First-principles data

formula	symmetry	case	functional	remark	surface energy per unit area [J/m^2]
Y3ScC2Se2	P3m1	(11-20) surface, 5.5 Å film	HSE06	-	1.50
V-Cr compound V₄Cr	R-3m	(10-11)-oriented surface, 13.8 Å film	r2SCAN+rVV10	-	3.36
IrIn3	Pnma	(100) surface, 11.2 Å film	SG4	doubtful: it includes the strain energy of another functional's geometry	1.31
Ta-Mo compound Ta₃Mo₈	C2/m	(110)-oriented surface, 8.3 Å film	EAM (force field)	-	2.60